Computed values

Within HSE06 hybrid DFT, the Mg_B-H_i complex in zinc-blende BN (charge -1, spin 1/2, about C3v symmetry, nucleus: Mg with 1 H at 1.67 Å and 4 N at 1.80 to 1.85 Å, part of the defect, 1.67 Å from the atom with the most spin) (remark: this charge is never the stable one; the isotropic part lacks core polarization) is found to have an isotropic HFCC of magnesium-25 of 2.65 MHz and a ²⁵Mg axial hyperfine parameter b (A∥ = a + 2b) of -1.57 MHz.

Within HSE06 hybrid DFT, the Li_Mg-N_O complex in MgO (charge -1, spin 1/2, about C4v symmetry, nucleus: Mg with 5 O at 2.06 to 2.11 Å and 1 N at 2.14 Å, 2.14 Å from the atom with the most spin) (remark: the isotropic part lacks core polarization) is found to have an isotropic HFCC of magnesium-25 of -11.3 MHz and a ²⁵Mg axial hyperfine parameter b (A∥ = a + 2b) of -2.41 MHz.